Simulation summary

| crystal | space group | functional | remark | maximum zone-center phonon frequency (no LO-TO splitting) [cm-1] |
|---|---|---|---|---|
| RuPt | P4/nmm, no. 129 | HSE06 | without LO-TO splitting | 254 |